First-principles data

YZnGa in P63/mmc by r2SCAN meta-GGA → n(Y 4d) per atom summed over filled states 2.2, yttrium 4d band centre (filled states only, Fermi level at zero) -2.19 eV, n(Zn 3d) per atom summed over filled states 9.9, zinc 3d band centre (filled states only, Fermi level at zero) -7.51 eV, n(Ga 4s) per atom summed over filled states 1.3, gallium 4s band centre (filled states only, Fermi level at zero) -6.68 eV
Sr3USc2As6 in C2/m by r²SCAN+rVV10 → n(As 4p) per atom summed over filled states 4.2, occupied As 4p band centre relative to the VBM -1.43 eV
AuInBi in C2/m by r²SCAN+rVV10 → n(Bi 6s) per atom summed over filled states 1.9, bismuth 6s band centre (filled states only, Fermi level at zero) -10.78 eV, n(Bi 6p) per atom summed over filled states 3.2, bismuth 6p band centre (filled states only, Fermi level at zero) -2.75 eV
Y3Cu2Ga in P4/mmm by r2SCAN meta-GGA → n(Ga 4p) per atom summed over filled states 2.3, gallium 4p band centre (filled states only, Fermi level at zero) -2.00 eV
FeHP2O7 in P21/c by r²SCAN+U → n(O 2p) per atom summed over filled states 5.1, occupied O 2p band centre relative to the VBM -3.05 eV
TmScO2Se in P21/m by r2SCAN meta-GGA → n(Tm 5d) per atom summed over filled states 1.4, occupied Tm 5d band centre relative to the VBM -3.71 eV, n(Sc 3d) per atom summed over filled states 1.3, occupied Sc 3d band centre relative to the VBM -3.63 eV, n(O 2p) per atom summed over filled states 4.9, occupied O 2p band centre relative to the VBM -3.73 eV
Fe3GaN in R-3m by r2SCAN meta-GGA → n(N 2p) per atom summed over filled states 4.3, nitrogen 2p band centre (filled states only, Fermi level at zero) -7.22 eV
CsKPH in P3m1 by r²SCAN+rVV10 → n(Cs 5p) per atom summed over filled states 6.0, occupied Cs 5p band centre relative to the VBM -9.33 eV, n(K 3p) per atom summed over filled states 6.0, occupied K 3p band centre relative to the VBM -14.64 eV, n(P 3p) per atom summed over filled states 4.5, occupied P 3p band centre relative to the VBM -0.91 eV
La5Cu4Zn in P4/mmm by r2SCAN meta-GGA → n(La 5d) per atom summed over filled states 2.4, lanthanum 5d band centre (filled states only, Fermi level at zero) -1.82 eV, n(La 4f) per atom summed over filled states 0.2, lanthanum 4f band centre (filled states only, Fermi level at zero) -1.32 eV, n(Cu 3d) per atom summed over filled states 9.7, copper 3d band centre (filled states only, Fermi level at zero) -3.02 eV
Ba2Pt3O8 in R-3m by r2SCAN meta-GGA → n(Ba 5p) per atom summed over filled states 5.8, occupied Ba 5p band centre relative to the VBM -11.99 eV, n(Pt 5d) per atom summed over filled states 7.6, occupied Pt 5d band centre relative to the VBM -4.45 eV, n(O 2p) per atom summed over filled states 4.9, occupied O 2p band centre relative to the VBM -4.22 eV
BiFeO in P2/c by r²SCAN+rVV10 → n(O 2p) per atom summed over filled states 5.2, oxygen 2p band centre (filled states only, Fermi level at zero) -5.47 eV
Zr2Co2Ir2ZnAl in P-4m2 by r2SCAN meta-GGA → n(Zn 3d) per atom summed over filled states 10, zinc 3d band centre (filled states only, Fermi level at zero) -6.92 eV, n(Al 3p) per atom summed over filled states 2.4, aluminum 3p band centre (filled states only, Fermi level at zero) -3.46 eV
MgZrZn4 in P6/mmm by r2SCAN meta-GGA → n(Zr 4d) per atom summed over filled states 4.1, zirconium 4d band centre (filled states only, Fermi level at zero) -1.95 eV, n(Zn 3d) per atom summed over filled states 10, zinc 3d band centre (filled states only, Fermi level at zero) -7.47 eV
Li2GeO3 in Cmc21 by r2SCAN meta-GGA → n(Ge 4s) per atom summed over filled states 0.6, occupied Ge 4s band centre relative to the VBM -6.55 eV, n(Ge 4p) per atom summed over filled states 1.0, occupied Ge 4p band centre relative to the VBM -3.49 eV, n(O 2p) per atom summed over filled states 5.1, occupied O 2p band centre relative to the VBM -1.77 eV
LaIrSi3 in I4mm by r2SCAN meta-GGA → n(Si 3p) per atom summed over filled states 2.6, silicon 3p band centre (filled states only, Fermi level at zero) -3.98 eV
YPt2In in P63/mmc by r2SCAN meta-GGA → n(In 5p) per atom summed over filled states 2.1, indium 5p band centre (filled states only, Fermi level at zero) -3.49 eV
C20H12AgN3O3 in P-1 by r²SCAN+rVV10 → n(Ag 4d) per atom summed over filled states 9.9, occupied Ag 4d band centre relative to the VBM -1.59 eV, n(C 2p) per atom summed over filled states 2.8, occupied C 2p band centre relative to the VBM -5.07 eV, n(O 2p) per atom summed over filled states 4.5, occupied O 2p band centre relative to the VBM -3.32 eV
C14H32Gd2O28 in P-1 by r²SCAN+rVV10 → n(Gd 5d) per atom summed over filled states 1.1, occupied Gd 5d band centre relative to the VBM -3.57 eV, n(Gd 4f) per atom summed over filled states 7.0, occupied Gd 4f band centre relative to the VBM -2.14 eV, n(H 1s) per atom summed over filled states 0.4, occupied H 1s band centre relative to the VBM -5.93 eV
KCe(NH2)4 in C2/c by r2SCAN meta-GGA → n(K 3p) per atom summed over filled states 5.9, occupied K 3p band centre relative to the VBM -15.28 eV, n(Ce 5d) per atom summed over filled states 1.2, occupied Ce 5d band centre relative to the VBM -4.85 eV, n(Ce 4f) per atom summed over filled states 1.2, occupied Ce 4f band centre relative to the VBM -0.37 eV
Zr4CuInN2 in P-6m2 by r2SCAN meta-GGA → n(Zr 4d) per atom summed over filled states 2.8, zirconium 4d band centre (filled states only, Fermi level at zero) -2.54 eV, n(Cu 3d) per atom summed over filled states 9.6, copper 3d band centre (filled states only, Fermi level at zero) -3.00 eV, n(In 5s) per atom summed over filled states 1.1, indium 5s band centre (filled states only, Fermi level at zero) -5.50 eV
RbHgAsCl6 in P312 by r²SCAN+rVV10 → n(As 4p) per atom summed over filled states 2.2, n(Cl 3p) per atom summed over filled states 5.5, occupied Cl 3p band centre relative to the VBM -1.90 eV
CaCu5Al2 in Immm by r2SCAN meta-GGA → n(Cu 3d) per atom summed over filled states 9.8, copper 3d band centre (filled states only, Fermi level at zero) -3.25 eV, n(Al 3p) per atom summed over filled states 2.7, aluminum 3p band centre (filled states only, Fermi level at zero) -2.88 eV
La4O2Se3 in C2/m by r2SCAN meta-GGA → n(La 5d) per atom summed over filled states 1.6, lanthanum 5d band centre (filled states only, Fermi level at zero) -3.98 eV, n(La 4f) per atom summed over filled states 0.2, lanthanum 4f band centre (filled states only, Fermi level at zero) -3.61 eV, n(O 2p) per atom summed over filled states 4.7, oxygen 2p band centre (filled states only, Fermi level at zero) -5.42 eV
Pd2CuZn3Ga3 in P-62m by r2SCAN meta-GGA → n(Ga 4s) per atom summed over filled states 1.3, gallium 4s band centre (filled states only, Fermi level at zero) -6.81 eV, n(Ga 4p) per atom summed over filled states 2.7, gallium 4p band centre (filled states only, Fermi level at zero) -4.04 eV
Sn3Sb2Te in Fddd by r²SCAN+rVV10 → n(Sn 5s) per atom summed over filled states 1.7, tin 5s band centre (filled states only, Fermi level at zero) -6.76 eV, n(Sn 5p) per atom summed over filled states 2.2, n(Sb 5s) per atom summed over filled states 1.6, antimony 5s band centre (filled states only, Fermi level at zero) -9.25 eV, n(Sb 5p) per atom summed over filled states 3.4
cubic CsCaBr3 by r²SCAN+rVV10 → n(Cs 5p) per atom summed over filled states 6.0, occupied Cs 5p band centre relative to the VBM -6.59 eV, n(Br 4p) per atom summed over filled states 5.8, occupied Br 4p band centre relative to the VBM -1.08 eV
ordered Ta0.4375Nb0.5625 in Pm-3m by r2SCAN meta-GGA → n(Ta 5d) per atom summed over filled states 3.9, tantalum 5d band centre (filled states only, Fermi level at zero) -1.63 eV, n(Nb 4d) per atom summed over filled states 4.3, niobium 4d band centre (filled states only, Fermi level at zero) -1.68 eV
GdScO2 in R-3m by r2SCAN meta-GGA → n(Gd 5d) per atom summed over filled states 1.3, occupied Gd 5d band centre relative to the VBM -5.19 eV, n(Gd 4f) per atom summed over filled states 7.1, occupied Gd 4f band centre relative to the VBM -5.28 eV, n(Sc 3d) per atom summed over filled states 1.5, occupied Sc 3d band centre relative to the VBM -2.40 eV
NpPu2N3 in Immm by r2SCAN meta-GGA → n(Pu 5f) per atom summed over filled states 5.1, plutonium 5f band centre (filled states only, Fermi level at zero) -1.32 eV, n(N 2p) per atom summed over filled states 3.8, nitrogen 2p band centre (filled states only, Fermi level at zero) -3.42 eV
ordered Hg0.5Zn0.5F3 in P-1 by r2SCAN meta-GGA → n(Hg 5d) per atom summed over filled states 9.3, mercury 5d band centre (filled states only, Fermi level at zero) -6.02 eV, n(Zn 3d) per atom summed over filled states 9.8, zinc 3d band centre (filled states only, Fermi level at zero) -4.35 eV, n(F 2p) per atom summed over filled states 5.6, fluorine 2p band centre (filled states only, Fermi level at zero) -2.75 eV
Ag2Pb2US6 in C2/m by r²SCAN+rVV10 → n(Ag 4d) per atom summed over filled states 9.8, occupied Ag 4d band centre relative to the VBM -3.58 eV, n(Pb 6s) per atom summed over filled states 1.9, occupied Pb 6s band centre relative to the VBM -6.78 eV, n(Pb 6p) per atom summed over filled states 1.5, n(U 6d) per atom summed over filled states 2.9
Ca3Ir2Si4 in C2/m by r2SCAN meta-GGA → n(Ir 5d) per atom summed over filled states 8.2, iridium 5d band centre (filled states only, Fermi level at zero) -3.44 eV, n(Si 3p) per atom summed over filled states 3.2, silicon 3p band centre (filled states only, Fermi level at zero) -3.31 eV